DFT results

[r2SCAN+U shifted to the HSE06 gap] Cu2Mn(PO4)2 (P1): principal refractive index at 589 nm (axis inclined 48° to c) = 1.82, refractive index at 589 nm in a direction 24° from the b axis = 1.89, refractive index n at 47° from [100] (λ = 589 nm) = 2.18
[r2SCAN+U shifted to the HSE06 gap] BaCr2O4 (Pmmn): refractive index along the a axis at 589 nm = 2.08, n_b(589 nm) = 2.05, n (E ∥ c, λ = 589 nm) = 2.09
[r2SCAN shifted to the HSE06 gap] Gd2H4Se (R-3m): ordinary refractive index at 589 nm = 2.91, n (E ∥ c, λ = 589 nm) = 2.74
[r2SCAN shifted to the HSE06 gap] PaPuN2Se (I4mm): ordinary refractive index at 589 nm = 3.89, n (E ∥ c, λ = 589 nm) = 3.71
[r2SCAN+rVV10 shifted to the HSE06 gap] CdHfCl6 (P-31c): ordinary refractive index at 589 nm = 1.91, n (E ∥ c, λ = 589 nm) = 1.87
[r2SCAN+U shifted to the HSE06 gap] FeTaMoO6 (P4_2nm): ordinary refractive index at 589 nm = 2.82, n (E ∥ c, λ = 589 nm) = 2.67
[r2SCAN+U shifted to the HSE06 gap] ZnPaMo2O8 (I-4): ordinary refractive index at 589 nm = 2.66, n (E ∥ c, λ = 589 nm) = 2.72
[r2SCAN+rVV10 shifted to the HSE06 gap] C18H28Cl2F10P2Pd (P-1): refractive index at 589 nm in a direction 21° from the b axis = 1.63, principal refractive index at 589 nm (axis inclined 34° to c) = 1.70, refractive index along a* (λ = 589 nm) = 1.72
[r2SCAN+rVV10 shifted to the HSE06 gap] C9H5N (P-1): refractive index n at 29° from [100] (λ = 589 nm) = 1.53, refractive index at 589 nm in a direction 16° from the b axis = 1.81, principal refractive index at 589 nm (axis inclined 18° to c) = 2.78
[r2SCAN+rVV10 shifted to the HSE06 gap] KPaS3 (R-3): ordinary refractive index at 589 nm = 2.53, n (E ∥ c, λ = 589 nm) = 2.25
[r2SCAN+U+rVV10 shifted to the HSE06 gap] Ti3TeI4Br3 (P3m1): ordinary refractive index at 589 nm = 2.83, n (E ∥ c, λ = 589 nm) = 2.57
[r2SCAN shifted to the HSE06 gap] RbAc(HF2)2F2 (C2/c): refractive index along a* (λ = 589 nm) = 1.46, n_b(589 nm) = 1.50, n (E ∥ c, λ = 589 nm) = 1.50
[r2SCAN shifted to the HSE06 gap] LiVO2(IO3)2 (P21/c): n_b(589 nm) = 2.03, refractive index at 589 nm nearly normal to the ab plane = 2.21, refractive index n at 8° from [100] (λ = 589 nm) = 2.31
[r2SCAN+rVV10 shifted to the HSE06 gap] Li2AgVS4 (P-42m): ordinary refractive index at 589 nm = 2.29, n (E ∥ c, λ = 589 nm) = 2.42
[r2SCAN shifted to the HSE06 gap] Tm4Zr3O12 (P-1): principal refractive index at 589 nm (axis inclined 43° to c) = 1.99, refractive index at 589 nm in a direction 37° from the b axis = 2.02, principal refractive index at 589 nm (axis inclined 51° to c) = 2.04
[r2SCAN+rVV10 shifted to the HSE06 gap] SrLaO2I (Cmcm): refractive index along the a axis at 589 nm = 2.06, n_b(589 nm) = 1.98, n (E ∥ c, λ = 589 nm) = 2.08
[r2SCAN+rVV10 shifted to the HSE06 gap] C13H19NO5 (P2_1): refractive index n at 19° from [100] (λ = 589 nm) = 1.60, n_b(589 nm) = 1.64, principal refractive index at 589 nm (axis inclined 14° to c) = 1.66
[r2SCAN+rVV10 shifted to the HSE06 gap] SbS8Cl3 (P-1): refractive index at 589 nm in a direction 42° from the b axis = 2.06, refractive index n at 55° from [100] (λ = 589 nm) = 2.35, refractive index n at 36° from [100] (λ = 589 nm) = 2.40
[r2SCAN+rVV10 shifted to the HSE06 gap] LaBr3 (Cmcm): refractive index along the a axis at 589 nm = 2.17, n_b(589 nm) = 2.06, n (E ∥ c, λ = 589 nm) = 2.13; vs experiment: LaBr3 (P63/m): refractive index = 2.05 (Ce-doped)
[r2SCAN shifted to the HSE06 gap] Pb2PaVO6 (P2_1/c): refractive index at 589 nm nearly normal to the ab plane = 2.38, n_b(589 nm) = 2.46, refractive index n at 8° from [100] (λ = 589 nm) = 2.47
[r2SCAN+rVV10 shifted to the HSE06 gap] BaCaPI (R3m): ordinary refractive index at 589 nm = 2.68, n (E ∥ c, λ = 589 nm) = 2.63
[r2SCAN+U shifted to the HSE06 gap] Co3F8·2H2O (P-1): refractive index n at 43° from [100] (λ = 589 nm) = 1.66, refractive index at 589 nm in a direction 44° from the b axis = 1.74, refractive index at 589 nm nearly normal to the ab plane = 1.96
[r2SCAN+rVV10 shifted to the HSE06 gap] RbGeI3 (P2_12_12_1): refractive index along the a axis at 589 nm = 2.62, n_b(589 nm) = 2.52, n (E ∥ c, λ = 589 nm) = 2.49
[r2SCAN shifted to the HSE06 gap] Tl2TiCl2F4 (C2/m): principal refractive index at 589 nm (axis inclined 25° to c) = 1.90, n_b(589 nm) = 1.95, refractive index n at 21° from [100] (λ = 589 nm) = 2.02
[r2SCAN+U shifted to the HSE06 gap] double perovskite La2NiPtO6: principal refractive index at 589 nm (axis inclined 13° to c) = 2.37, n_b(589 nm) = 2.40, refractive index n at 22° from [100] (λ = 589 nm) = 2.40
[r2SCAN+rVV10 shifted to the HSE06 gap] CdGe5Br12 (C2/m): refractive index at 589 nm normal to the ab plane = 2.44, n_b(589 nm) = 2.55, refractive index along the a axis at 589 nm = 2.55
[r2SCAN+rVV10 shifted to the HSE06 gap] KAc2PaSe6 (R3): ordinary refractive index at 589 nm = 2.46, n (E ∥ c, λ = 589 nm) = 2.45
[r2SCAN shifted to the HSE06 gap] RhO(OH) (Pmn21): refractive index along the a axis at 589 nm = 2.77, n_b(589 nm) = 2.94, n (E ∥ c, λ = 589 nm) = 2.84
[r2SCAN shifted to the HSE06 gap] Ga2AlCrS6 (C2/c): refractive index along the a axis at 589 nm = 2.76, refractive index at 589 nm normal to the ab plane = 2.81, n_b(589 nm) = 2.83
[r2SCAN shifted to the HSE06 gap] Sr3(AsO4)2 (P2_1/c): refractive index at 589 nm nearly normal to the ab plane = 1.63, refractive index n at 8° from [100] (λ = 589 nm) = 1.65, n_b(589 nm) = 1.66
[r2SCAN shifted to the HSE06 gap] Ca2ZnIrO6 (C2/m): refractive index n at 28° from [100] (λ = 589 nm) = 3.03, refractive index n at 62° from [100] (λ = 589 nm) = 3.37, refractive index at 589 nm in a direction 23° from the b axis = 3.53
[r2SCAN shifted to the HSE06 gap] NaCe2N3 (Immm): refractive index along the a axis at 589 nm = 3.39, n_b(589 nm) = 3.03, n (E ∥ c, λ = 589 nm) = 3.15